{"formula": "Ag1 Cd2 O6 Pa1", "sg": "C2/m", "xc": "r2SCAN meta-GGA", "effective mass of electrons [mₑ]": 4.80}
{"formula": "C9H13N3O5", "sg": "P21", "xc": "r2SCAN+rVV10", "energy offset between the first and second valence bands [eV]": 0.00}
{"formula": "Br8 C2 Pr5", "sg": "P-1", "xc": "r2SCAN+rVV10", "energy offset between the first and second valence bands [eV]": 0.06}
{"formula": "Mg5Rh6Al", "sg": "Immm", "xc": "r2SCAN meta-GGA", "imaginary part of the dielectric constant due to interband transitions at 3 eV": 9.4, "imaginary part of the dielectric constant due to interband transitions at 5 eV": 5.8}
{"formula": "Ag2 Se4 Si1 Sr1", "sg": "I222", "xc": "r2SCAN+rVV10 shifted to the HSE06 gap", "refractive index n_a at 589 nm": 2.97, "refractive index along the b axis at 589 nm": 2.89, "RI at 589 nm (along c)": 2.66}
{"formula": "Bi1 F1 K4", "sg": "Cmcm", "xc": "r2SCAN+rVV10", "hole mass along the a-axis [mₑ]": 0.44, "hole eff. mass (c direction) [mₑ]": 6.0, "m_h* along b [mₑ]": 6.1}
{"formula": "La2RuIr3Si4", "sg": "P-4m2", "xc": "r2SCAN meta-GGA", "perceptual lightness L*": 70, "a*": 1, "b*": 0.00, "C*_ab": 1}
{"formula": "Ag1 La1 Sn2", "sg": "Cmcm", "xc": "r2SCAN meta-GGA", "imaginary part of the dielectric constant due to interband transitions at 3 eV": 14, "imaginary part of the dielectric constant due to interband transitions at 5 eV": 8.0}
{"formula": "C7H5Cl2O2Re", "sg": "P21/m", "xc": "HSE06 hybrid DFT", "theoretical direct gap E_g^dir [eV]": 3.09, "bandgap calculated with spin–orbit coupling (SOC) [eV]": 2.85, "theoretical min. direct gap (incl. SOC) [eV]": 3.09}
{"formula": "C3H8N2O6Zn", "sg": "P212121", "xc": "r2SCAN+rVV10 shifted to the HSE06 gap", "static refractive index n(0)": 1.53, "high-frequency dielectric constant": 2.35, "n(589 nm)": 1.55, "optical birefringence (λ → ∞)": 0.032, "double refraction for 589 nm light": 0.033, "V-number": 61}
{"formula": "Co6 Ga1 Mn5", "sg": "Cmmm", "xc": "r2SCAN meta-GGA", "EFG tensor eigenvalue V_zz for Ga [×10²¹ V/m²]": 0.27, "EFG asymmetry (Ga)": 0.70, "Ga quadrupolar coupling magnitude [MHz]": 1.11, "highest pure quadrupole resonance frequency of gallium [MHz]": 0.596}
{"formula": "Cu1 Mn1 O3 S1 Sr2", "sg": "P4/nmm", "xc": "r2SCAN meta-GGA", "mean Mn spin moment together with the spin it induces in its surroundings [Bohr magnetons]": 4}
{"formula": "Mn1 Pd3 Pt4", "sg": "C2/m", "xc": "r2SCAN meta-GGA", "modulus of rigidity [GPa]": 65.6, "Young's modulus (Y) [GPa]": 179, "Poisson's coefficient ν": 0.36, "ρ [g/cm3]": 16, "K [GPa]": 216, "A_U": 0.78}
{"formula": "Al1 Ir1 Zn1 Zr1", "sg": "F-43m", "xc": "r2SCAN meta-GGA", "heat of formation [eV/atom]": -0.73}
{"formula": "TlCeAlS4", "sg": "P21/m", "xc": "r2SCAN+rVV10", "n(Tl 6s) per atom summed over filled states": 1.9, "DOS-weighted average of E − E_VBM over occupied Tl 6s states [eV]": -3.86, "n(Tl 6p) per atom summed over filled states": 0.8, "n(Ce 5d) per atom summed over filled states": 2.0, "n(Ce 4f) per atom summed over filled states": 1.0, "DOS-weighted average of E − E_VBM over occupied Ce 4f states [eV]": -1.16}
{"formula": "Al1 Mo14 Nb1", "sg": "Cmmm", "xc": "r2SCAN meta-GGA", "average net Bader charge per Nb atom [e]": 0.67, "average net Bader charge per Mo atom [e]": -0.11, "average net Bader charge per Al atom [e]": 0.91}